Computed values

With r2SCAN+U, we obtain for GaCrF6 (space group R-3) a gallium electric field gradient (V_zz) of -0.48 ×10²¹ V/m², an EFG asymmetry parameter η at the Ga site of 0.00, a modulus of the gallium nuclear quadrupole coupling e²Qq/h of 1.97 MHz, a highest ν_NQR(Ga) of 0.984 MHz, a chromium electric field gradient (V_zz) of -0.26 ×10²¹ V/m² and an EFG asymmetry parameter η at the Cr site of 0.00.